{"compound": "Mg14ZnSi", "space_group": "P-6m2, hexagonal", "system": "neutral vacant magnesium site (Va_Mg) (next to 10 Mg, 1 Si and 1 Zn), 32-atom simulation cell, with respect to the elemental phases", "method": "PBEsol", "defect formation enthalpy ΔH_f [eV]": 0.71}
{"compound": "indium sulfide", "space_group": "Imm2, orthorhombic", "system": "(110) surface plane, slab thickness = 11.2 Å", "method": "MGGAC", "electron affinity χ [eV]": 4.51}
{"compound": "Co2Cu5", "space_group": "C2/m, monoclinic", "system": "(001) surface plane, slab thickness = 7.6 Å", "method": "HSE12s", "calculated electronic band gap [eV]": 0.00}
{"compound": "Pt5Pd7", "space_group": "Cm, monoclinic", "system": "neutral vacant platinum site (Va_Pt) (site 2 of 5), palladium-rich, 36 atoms/cell", "method": "r2SCAN", "defect formation enthalpy ΔH_f [eV]": 1.04}
{"compound": "AlZn5SeTe5", "space_group": "Aem2, orthorhombic", "system": "intermediate pair", "method": "r2SCAN", "remark": "doubtful", "pair interaction energy (negative = attractive) [eV]": 0.048}
{"compound": "Cd2SnSi2O8", "space_group": "C2/m, monoclinic", "system": "neutral native oxygen interstitial (O_i), 26 atoms per supercell", "method": "HSE06", "calculated maximum bandgap in the neighbourhood of the Fermi energy [eV]": 2.662, "calculated energy gap between occupied and unoccupied states [eV]": 2.662}
{"compound": "ordered Zn0.25Hg0.75Se", "space_group": "Cm, monoclinic", "method": "MACE-MPA-0 (machine-learned potential)", "polycrystalline shear wave velocity [km s⁻¹]": 1.401, "Debye characteristic temperature from elastic data [K]": 152.6}
{"compound": "InGa3Al3As7", "space_group": "Cm, monoclinic", "system": "neutral aluminum-on-gallium antisite defect (Al_Ga) (site 3 of 3), 42 atoms per supercell", "method": "HSE06", "calculated maximum bandgap in the neighbourhood of the Fermi energy [eV]": 1.185, "calculated energy gap between occupied and unoccupied states [eV]": 1.185}
{"compound": "LaScGeO5", "space_group": "C2/c, monoclinic", "method": "vdW-DF2", "remark": "doubtful: it includes the strain energy of another functional's geometry", "formation energy [eV/atom]": -3.14}
{"compound": "HfZr3Ti4N8", "space_group": "R3m, rhombohedral", "method": "PET-OMAD-S (machine-learned potential)", "formation energy [eV/atom]": -1.93}
{"compound": "Ta2Mo3", "space_group": "R-3m, rhombohedral", "system": "(0001) surface plane, slab thickness = 9.3 Å", "method": "r²SCAN+SOC", "density of states within about 0.2 eV of the Fermi energy [states/eV per atom]": 1.000}
{"compound": "LiLaC2N4", "space_group": "P21/m, monoclinic", "system": "cadmium on the lithium site (Cd_Li), 1 in every 4 substituted", "method": "HISS", "remark": "doubtful", "cell spin magnetic moment [μB]": 0.500, "maximum local spin moment [μB]": 0.069}